In experiments on FeB (Pnma), the saturation moment per atom is 0.56 μB (extrapolated to 0 K). With r²SCAN+D3, we obtain for β-FeB (space group #62) (remark: in its own antiferromagnetic order) a total magnetic moment per atom of 0.00 Bohr magnetons per atom.